Simulation summary

r2SCAN meta-GGA run on FrRbK2Br2Cl2 (P2/m) finished: G_Hill = 7.51 GPa, polycrystalline Young's modulus (Hill) = 19.37 GPa, mixing energy relative to FrRbK₂Cl₄ and FrRbK₂Br₄ in the P2/m structure = 4.643 meV per atom, ν (Hill average) = 0.290, polycrystalline longitudinal sound velocity = 2.761 km/s, aggregate shear-wave velocity VS = 1.503 km/s